A C vacancy (charge 0; 1.3 Å into the 4H-SiC from the interface at the Si face (0001) of 4H-SiC; nearest its centre are O at 1.1 Å, Si at 1.8 Å and Si at 1.9 Å) in a stack of SiO₂/4H-SiC (polar faces) was studied in PBEsol on HSE06 geometries (remark: atoms' shifts narrowly missed their lab check; one small model of the interface; atoms move off their sites), where its initial-state C 1s binding-energy shift caused by the defect (mean over 2 atoms 3.0 Å from the defect's centre) equals 0.37 eV, its initial-state C 1s binding-energy shift caused by the defect (mean over 3 atoms 3.1 Å from the defect's centre, the lower in value of 2 sorts there) equals -0.03 eV, its initial-state C 1s binding-energy shift caused by the defect (one atom 3.1 Å from the defect's centre, the higher in value of 2 sorts there) equals 0.58 eV, its initial-state C 1s binding-energy shift caused by the defect (one atom 3.2 Å from the defect's centre, the lower in value of 2 sorts there) equals -0.21 eV, its initial-state C 1s binding-energy shift caused by the defect (mean over 2 atoms 3.2 Å from the defect's centre, the higher in value of 2 sorts there) equals -0.11 eV and its initial-state O 1s binding-energy shift caused by the defect (one atom 3.4 Å from the defect's centre) equals -0.06 eV.

HfS₂ on ZrS₂ (antiparallel heterobilayer, AbC AcB → AbC BaC sliding) (stacking listed bottom to top, anions in uppercase, layers strained to a common in-plane lattice constant) was studied in rev-vdW-DF2 (remark: not checked against measurements; this method probably binds layers somewhat too strongly), where its interlayer binding energy (in AbC AcB stacking) equals 17.98 meV/Å², its sliding barrier (out of AbC AcB stacking) equals 13.00 meV per unit cell, its sliding barrier per area (out of AbC AcB stacking) equals 1.135 meV/Å² and its sliding barrier (out of AbC BaC stacking) equals 10.55 meV per unit cell.

non-crystalline Ru₃₅Zr₆₅ (melt-quench model, fixed atomic positions) was studied in PBEsol + Kubo-Greenwood (remark: the same calculation in r2SCAN missed its lab check on glasses; not fully relaxed; a learned potential made the glass), where its residual resistivity equals 140 μΩ cm.

Within rev-vdW-DF2, the band of the bend of OH bonded to two Hf (the higher in wavenumber of 2 such; 3 modes per cell) at the reacting site before the step O-H* + TiCl4 → O-TiCl3* + HCl on hydroxylated monoclinic HfO2(-111), with 2.3 terminal OH and 2.3 bridging OH per nm² (1.3 nm² cell) (remark: not checked against measurements) is found to have an infrared intensity (per cell, field normal to the surface) of 2.8 km/mol.

Within HSE06 ΔSCF on r2SCAN geometries, Y on Al's site next to a vacancy of N in wurtzite AlN (P63mc) (charge +3, atom: Al with 4 N at 1.83 to 2.10 Å and 3 Al at 2.60 Å, 2.7 Å from the defect) (remark: such values missed their lab check, which had only other elements) is found to have a core-level Al 2p binding-energy shift (relative to the perfect crystal) of 1.77 eV.

A pair made of an indium vacancy and substitutional zinc on the indium site in c-indium oxide (at In sites with 6 O neighbors (average 2.18 Å) and 6 O neighbors (average 2.19 Å), spin moment 0 μB in the -2 charge state and 1 μB in the -3 charge state, with the -2 charge state in a metastable structure) was studied in DD-r2SCAN (remark: one charge is never the lowest (negative U); a lower electronic state was found; the pair isn't bound at some charges; from an extrapolated curve; such values missed their lab check), where its relaxation energy (charge -3, from the geometry of charge -2) equals 4.23 eV.

Within r2SCAN meta-GGA, grain-boundary Ar in bcc Mo, S3 (111)[11̄0] symmetric tilt boundary (substitutional at the most compressed Mo site, one solute per 0.69 nm²) (remark: this method missed its lab check) is found to have a segregation energy from a substitutional site in bulk Mo (negative if bound) of -1.21 eV.

BCl3 adsorbed on bare ZrN(100) (coverage 0.73 per nm², intact) was studied in r2SCAN+rVV10, where its net Bader charge on the adsorbate equals -0.12 e and its work function change on adsorption equals 0.67 eV.